Computed values

GFN1-xTB (tight binding) run on Ge3Si6C (space group Cm), -1.5% uniaxial strain along [001] finished: E(ε) − E(0) = 2.133 meV per atom, uniaxial stress (tension positive) = -2.208 GPa